{"formula": "MgPdF6", "sg": "P-31c", "case": "at 600 K", "xc": "DFT (r2SCAN)", "heat-carrier mean free path (median) [nm]": 13, "thermal-conductivity-weighted median phonon group velocity [km s⁻¹]": 2.5, "median relaxation time τ of the heat carriers [ps]": 5.1}
{"formula": "CrON", "sg": "C2/m", "case": "at 600 K", "xc": "DFT (r2SCAN)", "heat-carrier mean free path (median) [nm]": 19, "thermal-conductivity-weighted median phonon group velocity [km s⁻¹]": 5.1, "median relaxation time τ of the heat carriers [ps]": 3.5}
{"formula": "Nb5Si3", "sg": "I4/mcm, #140", "case": "temperature: 600 K", "xc": "DFT (r2SCAN)", "heat-carrier mean free path (median) [nm]": 29, "thermal-conductivity-weighted median phonon group velocity [km s⁻¹]": 3.7, "median relaxation time τ of the heat carriers [ps]": 8.2}
{"formula": "dissakisite-(La) (CaLaMgAl2Si3O12(OH))", "case": "temperature: 300 K", "xc": "DFT (r2SCAN)", "heat-carrier mean free path (median) [nm]": 13, "thermal-conductivity-weighted median phonon group velocity [km s⁻¹]": 3.0, "median relaxation time τ of the heat carriers [ps]": 4.5}